{"compound": "Al2Mg2CaN4", "space_group": "Cm", "system": "neutral vacant magnesium site (Va_Mg) (3-fold site), 27-atom simulation cell", "method": "DFT (PBEsol)", "calculated largest energy gap near the Fermi level [eV]": 1.763, "calculated energy separation between the highest filled and lowest empty states [eV]": 0.000}
{"compound": "Ir5WTi6", "space_group": "Cmmm", "method": "PET-OMat-S (machine-learned potential)", "average volume per atom [A^3/atom]": 15.2}